Calculated properties

Compound & Symmetry & System & Method & A_iso(¹³C) [MHz] & Axial component b of the carbon-13 hyperfine tensor (A∥ = a + 2b) [MHz] & Spin-up minus spin-down electron count in the atom's Voronoi cell [electrons] \\
\hline
diamond (C) & - & Al-O pair (AlC–OC), charge -2, spin 1/2, about C1 symmetry, nucleus: C with 4 C at 1.48 to 1.56 Å, 1.48 Å from the atom with the most spin & PBEsol on HSE06 geometries & -15.4 & 1.55 & 0.010 \\
3C-SiC & F-43m & Cu on Si's site, 3C polytype, charge +1, spin 1, about C3v symmetry, nucleus: C with 3 Si at 1.87 to 1.89 Å and 1 Cu at 2.00 Å, 2.0 Å from the atom with the most spin, mean of 3 alike & PBEsol on HSE06 geometries & 16.0 & 12.9 & 0.298 \\